[r²SCAN] Ca3MgAg2 (No. 123), (110) face, 10.3 Å thin film: workfunction = 2.75 eV
[vdW-DF] RuIn3, (100) film, about 10 Å thick: workfunction = 3.84 eV
[PBEsol] Au8AgZn6, (0001) slab, approximately 11 Å thick, indexed in the ordered unit cell, with Cu on the outermost Au sites (remark: doubtful: the k-mesh, or the interpolation on it, may be too coarse): workfunction = 4.63 eV
[r2SCAN-L] Ba3Pd4Zn4 (No. 217), (001) face, 7.9 Å thin film: workfunction = 3.65 eV
[r²SCAN] TiRhCuSn (No. 216), (110) face, 6.6 Å thin film: workfunction = 4.50 eV
[r²SCAN] Zr2Ni4ZnAl (P-3m1), (10-10) surface, 3.5 Å film: workfunction = 3.62 eV
[PBEsol] LaGa4Al (Cmcm), (110) surface, 4.3 Å film: workfunction = 3.41 eV
[HSE06] TaNb7 (I4/mmm), (100) surface, 6.9 Å film: workfunction = 4.78 eV
[r²SCAN] ZrInSn2 (No. 123), (110) face, 5.5 Å thin film: workfunction = 4.30 eV
[HSE06] Ba8ZnGa2 (No. 12), (110) face, 11.0 Å thin film: workfunction = 2.30 eV
[HSE06] TiNiSi2, (100) slab, approximately 11 Å thick, indexed in the ordered unit cell, with Hf on the outermost Ti sites: workfunction = 4.22 eV
[PBEsol] Mn4Al3, (001) slab, slab thickness ca. 10 Å, Miller indices {100} referred to the underlying cubic lattice: workfunction = 3.71 eV
[r²SCAN] La2Cu2O5 (No. 55), (100) face, 5.4 Å thin film: workfunction = 3.61 eV
[optB88-vdW] BaScAs (No. 129), (101) face, 15.9 Å thin film: workfunction = 2.45 eV
[HSE06] VMo (No. 129), (001) face, 12.2 Å thin film: workfunction = 3.96 eV
[r²SCAN] CaCo2P2, (100) slab, approximately 8 Å thick, indexed in the ordered unit cell, with Ba on the outermost Ca sites: workfunction = 2.85 eV
[HISS+SOC] Ag2Sn (No. 139), (100) face, 3.6 Å thin film: workfunction = 4.27 eV
[HSE03] Ta2MoSi2 (No. 127), (100) face, 13.1 Å thin film: workfunction = 4.57 eV
[PBEsol] K6AsBi (P-6m2), (11-20) surface, 8.9 Å film (remark: doubtful): workfunction = 2.71 eV
[HSE06] ScHfSn (No. 129), (100) face, 6.3 Å thin film: workfunction = 3.65 eV
[r2SCAN+SOC] LaHfGe3 (No. 194), (11-20) face, 12.8 Å thin film: workfunction = 4.18 eV
[LDA] ZrIn3 (No. 139), (100) face, 8.4 Å thin film: workfunction = 4.38 eV
[SOGGA] Ti5ZnSb2 (I4/mcm), (101) surface, 11.4 Å film: workfunction = 3.75 eV
[r²SCAN] Nb2TiMoC4 (No. 119), (100) face, 4.4 Å thin film (remark: doubtful): workfunction = 3.39 eV